First-principles data

At the HSE06 level, In substituting for W in wolframite-type MgWO4 [P2/c] (1 in 4) (remark: doubtful: it includes the strain energy of another functional's geometry) shows a substitutional energy of 9.58 eV.

At the HSE06 level, a (100) film of K2NaScF6 (about 12 Å thick, with Br for the outermost F) shows an ionization potential (IP) of 8.08 eV.

According to PBEsol, monoclinic Ti4Co5Ir3 [Pm] has a ρ_calc of 11.61 g/cm³, a mean nearest-neighbor separation of 2.519 Å, a unit cell dimension a of 5.158 Å, a length of lattice vector b of 3.700 Å, a lattice constant c of 7.967 Å and an interaxial angle β in the conventional cell of 90.23 degrees.

At the PBEsol level, monoclinic Mg3Zn8Al [Cm] shows a density of states N(E) averaged over approximately EF ± 0.4 eV of 0.286 states/eV per atom.

At the HISS level, hexagonal Cr4InGeC2 [P-6m2] shows a density of states N(E) averaged over approximately EF ± 0.4 eV of 0.285 states/eV per atom.

At the BEEF-vdW level, the (001) surface of PbO2 [Pnma] (14.1 Å film) (remark: doubtful: the gap is so narrow that the bands may be crossed or inverted) shows a calculated lowest direct band-gap energy E_dir of 0.333 eV.

According to PBEsol, orthorhombic silver sulfide(001) [P212121] (7.1 Å thick film) has an E_surf of 0.28 J m-2.

At the r2SCAN level, a neutral Ba vacancy in Ba2TaAs3 [Cmcm] (24-atom cell, from the pure elements) shows a defect formation enthalpy ΔHf of 2.52 eV.

According to vdW-DF2, the (100) surface of BaAg4Sb2 [P42/mnm] (12.7 Å film) has a density of states N(E) averaged over approximately EF ± 0.2 eV of 0.283 states/eV per atom.

At the HISS level, the (010) surface of LiFeAl2O6 [C2/m] (12.6 Å film) (remark: not the ground state) shows a largest single-site spin moment (m_max) of 2.965 Bohr magnetons.

At the PET-OMAD-S (machine-learned potential) level, the (100) surface of Ag2HgSI2 [Cmc21] (20.3 Å film) shows an E_surf of 0.14 J m-2.

According to PBEsol, tetragonal BaPd2SnSb(100) [P4/nmm] (7.0 Å thick film) has an E_surf of 0.86 J m-2.

At the r2SCAN level, Co_Cu (next to 8 Al and 4 Pt) in tetragonal Pt3Cu2Al3 [P4mm] (substitution level 1/8) (remark: doubtful) shows a substitutional energy of -0.30 eV.

According to PBEsol, rhombohedral CaHf4S8 [R-3m] has a density of states N(E) averaged over approximately EF ± 0.4 eV of 0.303 states/eV per atom.

According to HSE06, Ag substituting for Rh in WRh3 [P63/mmc] (1 in 18) has a density of states N(E) averaged over approximately EF ± 0.4 eV of 0.502 states/eV per atom.

At the r2SCAN level, monoclinic CaPbSn2Te3S [C2/m] shows a direction-averaged hole mass mh (harmonic mean) of 0.067 m_e.